Calculated properties

Task: estimate the r2SCAN+rVV10 result for monoclinic Tc₂Br₃F₃ (P2/c).
Answer: net magnetic moment 0.00 μB/atom